Computed values

According to rev-vdW-DF2, cyclo[CH2CH2CH2CH2CH2CH] adsorbed on Co(0001) has a shortest bond from adsorbate C to surface Co of 2.10 Å, a shortest bond from adsorbate H to surface Co of 1.76 Å, a C-H bond length within the adsorbate of 1.16 Å and a longest C-C bond length within the adsorbate of 1.54 Å.
At the rev-vdW-DF2 level, Al/Co-terminated CoAl(110) with adsorbed C2H5 shows a shortest bond from adsorbate C to surface Co of 2.19 Å, a shortest bond from adsorbate C to surface Al of 2.20 Å, a longest C-H bond length within the adsorbate of 1.14 Å and a C-C bond length within the adsorbate of 1.55 Å.